{"compound": "SnSeTe", "space_group": "P-3m1, trigonal", "method": "OFR2", "remark": "doubtful", "average DOS within approximately ±0.2 eV of the Fermi level [states/eV per atom]": 0.669}